DFT results

RuGa3 (space group P42/mnm), (212) surface by r2SCAN (remark: may be polar) → surface energy 1.5 J/m2
B (space group Pnnm), Mn on B's site by r2SCAN, against HSE06's band edges → defect's donor level, below the conduction-band bottom 0.45 eV, defect's deepest level, from the nearer band edge 0.45 eV
AgTe5 (space group Cmcm) by r2SCAN+rVV10 → density 7.03 g/cm³, energy above competing phases 22 meV/atom, cohesive energy 2.61 eV/atom, states at Fermi level 0.53 per eV per atom
Sc5Pb3 intermetallic (space group #193) by r2SCAN → bulk modulus 73 GPa
Ta5W3 intermetallic (space group #123), (1 0 3) facet by r2SCAN → work function 4.5 eV
Y3N2 (space group C2/m) by r2SCAN+rVV10 → bulk modulus 113 GPa
boron monoselenide (BSe) (space group #166) by r2SCAN → volume 17 Å³/atom
lithium platinum oxide (Li2PtO2) (space group #71), (0 1 1) facet by r2SCAN → surface energy 0.7 J/m2
barium diselenite (BaSe2O5) (space group #14) by HSE06 → volume 17 Å³/atom
SbTeS2 (space group #1) by vdW-DF-cx → volume 28 Å³/atom
silver mercury gallium telluride (AgHg2GaTe4) (space group #121) by the study of doping limits (r2SCAN, against HSE06's band edges) → n-type doping limit below the conduction-band bottom -0.23 eV, p-type doping limit above the valence-band top 0.15 eV
strontium osmium hydride (Sr2OsH6) (space group #225) by an optimally tuned hybrid (PBE-based, with a spin-orbit correction) → computed excess of the least direct gap over the band gap, by the optimally tuned hybrid 0.13 eV